Computed values

Calculations on Al(iBu)3 adsorbed on bare Cu(111) (coverage 0.67 per nm², intact) with r2SCAN+rVV10 yield a shortest bond from adsorbate Al to surface Cu of 2.73 Å, a shortest bond from adsorbate H to surface Cu of 1.92 Å, a largest change in Al-C bond length on adsorption of 0.065 Å, a largest change in C-H bond length on adsorption of 0.026 Å and a largest change in C-C bond length on adsorption of -0.014 Å.
Calculations on Al(CH3)2 on the Al-terminated (001) surface of θ-phase CuAl2 with rev-vdW-DF2 yield a shortest bond from adsorbate Al to surface Cu of 2.51 Å, a shortest bond from adsorbate Al to surface Al of 2.63 Å, a shortest bond from adsorbate C to surface Al of 2.24 Å, a longest Al-C bond length within the adsorbate of 2.15 Å and a longest C-H bond length within the adsorbate of 1.11 Å.